Calculated properties

Calculations on the (100) surface of BaAl2Te4 (space group P4/nbm) (12.7 Å film) with HISS yield an ionization energy of 6.26 eV.
With DFT (r2SCAN), we obtain for a Sn substitutional on Ga (SnGa) in LaGa (space group #15) (site fraction 1/14) a lattice parameter a of 4.615 Å, a cell length b of 11.56 Å, a c of 4.260 Å, an average distance from the dopant site to its 2 nearest neighbors of 2.771 Å and a lattice volume change on a per-atom basis of 1.243 %.